Calculated properties

Compound  Symmetry  Case  Functional  Remark  Average volume per atom [Å3/atom]
W2NiAl3  R-3m  -1.5% uniaxial strain along [0001]  EAM (force field)  doubtful: it relaxed to a cell whose proportions differ from the given one's by over 8%  15.2
Rb₂MgCl₄  #139  -  r²SCAN  -  28.9